We ran harmonic transition-state theory on rev-vdW-DF2 on the reaction HCN* → CN* + H* on Ru(0001) (remark: this method missed its lab check on barriers) and found that its log10 of the forward rate constant in s⁻¹ at 200 °C is 6.8, its log10 of the forward rate constant in s⁻¹ at 300 °C is 8.0, its log10 of the forward rate constant in s⁻¹ at 400 °C is 8.9, its log10 of the reverse rate coefficient in s⁻¹ per surface site at 300 °C, for unit coverages of the reacting species is 5.9 and its reactive sticking coefficient at 300 °C (log10) is 0.0. We ran DFT-PBEsol on a substitutional In dopant in bcc molybdenum (remark: this method missed its lab check) and found that its isotropic elastic dipole (positive for lattice expansion) is 6.4 eV. We ran r²SCAN+rVV10 on AlN (wurtzite), Ge content 12.5% of cation sites, compensating cation vacancies 4.17% of cation sites (σ = 0, single SQS configuration, Al40Ge6N48) and found that its average Born dynamical charge of Al transverse to the c axis is 2.56 e, its mean Z*_zz of Al (z ∥ c) is 2.71 e, its average Born dynamical charge of Ge transverse to the c axis is 3.04 e, its mean Z*_zz of Ge (z ∥ c) is 3.19 e, its average Born dynamical charge of N transverse to the c axis is -2.51 e and its mean Z*_zz of N (z ∥ c) is -2.66 e. When the O atom (of those within 4 Å) whose 1s level changes most at an O vacancy (charge +2) in amorphous In-Ga-Zn-O (In:Ga:Zn = 1:1:2) is calculated with r²SCAN with half a core hole (remark: such values missed their lab check; a learned potential made the glass; some sites aren't minima in HSE06; most sites include a lasting rearrangement of the glass), the site-averaged O K-edge XANES onset energy (16 sites, 0.25 Mb cross-section criterion, 1 eV broadening, energy scale aligned with the measured ZnO peak) is 531.67 eV, the O K-edge XANES onset energy (minimum across 16 sites, 0.25 Mb cross-section criterion, 1 eV broadening, energy scale aligned with the measured ZnO peak) is 530.66 eV, the onset energy E_onset of the O K absorption edge at 0.25 Mb (largest of 16 site values, 1 eV broadening, calibrated against the measured ZnO peak) is 532.64 eV, the 1σ spread in the O K-edge onset energy across 16 sites is 0.55 eV, the O K-edge XAS centroid (528–548 eV, 1 eV broadening, calibrated to the measured ZnO peak, averaged over 16 sites) is 538.67 eV and the O K-edge XANES centroid energy (min. of 16 sites, range 528–548 eV, broadening 1 eV, calibrated to the expt. ZnO peak) is 538.18 eV. When a Co-vacancy complex in fcc iridium (lowest-energy state along the hop path) is calculated with DFT-r2SCAN (remark: the same calculation in PBEsol missed its lab check), the lowest principal value of the force dipole tensor (positive when it dilates the crystal) is -17.9 eV, the median of the three elastic dipole tensor eigenvalues (positive when the crystal tends to expand) is -17.5 eV and the P_1 (elastic dipole principal values ordered P_1 ≥ P_2 ≥ P_3, positive for dilatation of the crystal) is -16.9 eV. When an isolated pair of neutral In and Pt atoms (lowest electronic state found, classical scattering by the repulsive part of the potential, by centre-of-mass energy) is calculated with scalar-relativistic CCSD(T) (remark: not checked against measurements), the momentum-transport cross section for collisions at 100 eV is 5.64 Å² and the momentum-transport cross section for collisions at 300 eV is 3.72 Å². We ran transition-state theory on rev-vdW-DF2//r²SCAN+rVV10 on the reaction O-[C5H13O2Si]* + Hf(OtBu)4 → O-Hf(OtBu)3* + [C5H13O2Si]OtBu* (Hf(OtBu)4 = tetrakis(tert-butoxo)hafnium) at a full inhibitor layer of trimethoxy(propyl)silane (bound by Si(nPr)(OMe)3 + H* → SiC5H13O2* + CH4O; 2.5 per nm²), less one molecule per cell, on amorphous HfO2 surface bearing 6.7 OH groups per nm² (supercell area 1.19 nm², p_gas = 10 Pa) (remark: not checked against measurements; an unconfirmed saddle; crowded by its periodic images; one patch of a glass that a learned potential made; the product can fall back, so it assumes a further step that takes 1 s; with estimated vibrations) and found that its lg(r_net / s⁻¹) per site, competing pathways excluded, T = 150 °C is -32.7, its lg(r_net / s⁻¹) per site, competing pathways excluded, T = 250 °C is -30.6 and its lg(r_net / s⁻¹) per site, competing pathways excluded, T = 350 °C is -29.1. When Ge-Ge bond cleavage by F⁻ in the germanium cluster model GeH2(OH)-GeH3 in water (microsolvated by 3 extra waters, 1 mol/L etchant, associative route) is calculated with PBE0-D3(BJ)/SMD//B3LYP-D4 (remark: this method missed its lab check; no saddle was found, so a constrained structure stands in for it; in ωB97M-V/SMD it lies below a neighboring minimum, so is no barrier from that side), the Gibbs energy ΔG of transition state 3 (germanium–oxygen bond formation) at 25 °C with respect to the reactants at infinite separation is 113.8 kJ/mol. When an O atom (bonded to 4 Zn; 3.51 Å from the defect) at an O vacancy (charge 0; the missing O was bonded to 1 In and 3 Zn; nearest metals Zn at 1.6 Å, Zn at 1.8 Å, In at 1.9 Å, Zn at 3.1 Å and Zn at 3.2 Å) in a-In-Zn-O (cation ratio In:Zn = 1:3) is calculated with DFT-r2SCAN (remark: such values missed their lab check; a learned potential made the glass; it may ionize in a larger cell), the electric quadrupole coupling constant C_Q of the O-17 nucleus is -3.25 MHz and the asymmetry parameter η of the electric field gradient tensor is 0.78. We ran PBEsol + Boltzmann transport with a constant mean free path on tetragonal GeLaRu (space group #129) (r2SCAN-optimized geometry) (remark: the same calculation in r2SCAN missed its lab check; a component's sign depends on the scattering that is assumed) and found that its normal Hall coefficient at 295 K (low field along a, negative for n-type conduction) is 0.857 ×10⁻¹⁰ m³/C, its low-field ordinary Hall coeff. (295 K, B ∥ c, n-type negative) is 3.96 ×10⁻¹⁰ m³/C and its directionally averaged low-field Hall coefficient R_0 at T = 295 K is 1.89 ×10⁻¹⁰ m³/C. We ran optB88-vdW//r²SCAN+rVV10 on the reaction [C2H3O2]* + MoO2Cl2 → Cl* + [C2H3O2]MoO2Cl* at a full inhibitor layer of acetic acid (bound by AcOH → C2H3O2* + ½ H2; 6.7 per nm²) on bare Cu(111) slab (A = 1.48 nm² per cell) (remark: not checked against measurements) and found that its adsorbed-product state energy with respect to the isolated reactants is -0.52 eV. When wurtzite-type AlN with gallium substituted on 16.7% of the cation sites (unstressed single-domain crystal, disorder represented by a single Al40Ga8N48 quasirandom cell) is calculated with DFT-r2SCAN (remark: not checked against measurements), the e33 is 1.29 C/m², the e31 is -0.54 C/m², the e15 is -0.31 C/m² and the e31,f piezoelectric coefficient of a substrate-clamped film is -0.88 C/m².